Computed values

Y2Au2SiGe (Cm) | LDA (remark: doubtful: the average over energy may be far from the value at the Fermi level itself, and can even change the other way) | density of states within about 0.4 eV of the Fermi level: 0.452 states/eV per atom
Ti3Al7 (P-1, no. 2) | LDA | density of states within about 0.4 eV of the Fermi level: 0.471 states/eV per atom
Co4AgAl5 (P4/mmm, no. 123), Cu substituting for Ag (Cu_Ag), 1 in 4 | r²SCAN (remark: doubtful) | density of states within about 0.4 eV of the Fermi level: 0.309 states/eV per atom | spin polarisation near the Fermi level: 22.00 % | net spin moment of the cell: 2.985 μB | largest spin moment on one atom: 0.726 μB
Pt13Ag3 (P-6m2, no. 187) | mBEEF | density of states within about 0.4 eV of the Fermi level: 1.041 states/eV per atom
Sn2PbCdS4 (P4/mmm, no. 123) | LDA | density of states within about 0.4 eV of the Fermi level: 0.154 states/eV per atom
ZrSnSSe3 (Pmn21) | rev-vdW-DF2 | density of states within about 0.4 eV of the Fermi level: 0.277 states/eV per atom
Y3PtAuAgIn3 (P3, no. 143), neutral Pt self-interstitial (Pt_i), 27-atom cell | r²SCAN | density of states within about 0.4 eV of the Fermi level: 0.390 states/eV per atom
Cu3Sn (P63/mmc, no. 194), Ni substituting for Sn (Ni_Sn), 1 in 6 | r²SCAN | density of states within about 0.4 eV of the Fermi level: 0.330 states/eV per atom
HfFe4Al (F-43m, no. 216), W substituting for Hf (W_Hf), 1 in 4 | PBEsol | density of states within about 0.4 eV of the Fermi level: 0.855 states/eV per atom | spin polarisation near the Fermi level: -1.29 % | net spin moment of the cell: 23.79 μB | largest spin moment on one atom: 1.719 μB
Mn2CoPtNi8 (P2/m, no. 10), neutral B at an interstitial site (B_i), 24-atom cell | HSE06 | density of states within about 0.4 eV of the Fermi level: 0.283 states/eV per atom | spin polarisation near the Fermi level: -27.51 % | net spin moment of the cell: 31.23 μB | largest spin moment on one atom: 3.783 μB
Ti2PBi (P63/mmc) | MS0 | density of states within about 0.4 eV of the Fermi level: 0.473 states/eV per atom
TaSi2 (P3112), Re substituting for Si, 1 in 18 | r²SCAN+SOC | density of states within about 0.4 eV of the Fermi level: 0.332 states/eV per atom